Simulation summary

[r²SCAN+rVV10] KAlTe2 (space group I4/mcm), (110) surface, ending in half a plane of K over Te: surface formation energy = 0.30 J/m2
[r²SCAN] orthorhombic hafnium zirconate (space group Cmmm), (010)-oriented surface, O termination above HfZrO2: surface formation energy = 1.16 J/m2
[r²SCAN] orthorhombic yttrium titanium nitride YTi4N6 (space group Cmcm), (130)-oriented surface, half a plane of YN termination above N: surface formation energy = 1.39 J/m2
[r²SCAN+rVV10] BaCaAg2As2 (space group P-3m1), (0001) surface, ending in half a plane of Ba over As (remark: The ionisation energy lies outside the usual range, so it may be wrong): surface formation energy = 0.98 J/m2
[r²SCAN] orthorhombic dysprosium silver selenide DyAgSe2 (space group P2_12_12_1), (001)-oriented surface, Se termination above DyAg, Se and Se: surface formation energy = 0.52 J/m2
[r²SCAN] Y6Pt13Al4 (space group Im-3m), (211) surface, ending in Pt over Y, half a plane of Al and Y2Pt2: surface formation energy = 1.78 J/m2
[r²SCAN] monoclinic KCaN3H6 (space group P2_1/c), (100)-oriented surface, half a plane of H termination above half a plane of H and N: surface formation energy = 0.13 J/m2
[r²SCAN] Sr3Cu3(PO4)4 (space group C2/c), (10-1) surface, ending in SrO over O, P, O, O, Cu, O, PO, O, O, SrCu, O, O, PO, O, Cu, O, O, P, O, SrO, SrO, O, P, O, O, Cu, O and O: surface formation energy = 0.85 J/m2
[r²SCAN] orthorhombic ditantalum silicide (space group Pnma), (210)-oriented surface, Si termination above Ta: surface formation energy = 2.43 J/m2
[r²SCAN] NiAs-type CrSb (space group P63/mmc), (0001) surface, ending in half a plane of Cr over Sb: surface formation energy = 1.24 J/m2
[r²SCAN] triclinic SrGa2P4O14 (space group P-1), (001)-oriented surface, half a plane of SrGa termination above O: surface formation energy = 1.17 J/m2
[r²SCAN] tetragonal zirconium telluride Zr5Te4 (space group I4/m), (310)-oriented surface, Te (out of ZrTe) termination above Zr, Te, Zr (out of ZrTe) and Zr: surface formation energy = 0.67 J/m2
[r²SCAN] Ag2PbO2 (space group C2/c), (20-1) surface, ending in half a plane of PbO2 over 2 Ag: surface formation energy = 0.75 J/m2
[r²SCAN+U] monoclinic calcium vanadium oxide Ca5VO6 (space group C2/m), (10-1)-oriented surface, Ca5VO6 termination above Ca5VO6: surface formation energy = 0.84 J/m2
[r²SCAN] Na2GeTeO6 (space group P-31c), (0001) surface, ending in Na over 3 O: surface formation energy = 0.37 J/m2
[r²SCAN] orthorhombic intermetallic MnCo3Ga2 (space group Cmmm), (110)-oriented surface, half a plane of Mn termination above Co: surface formation energy = 2.20 J/m2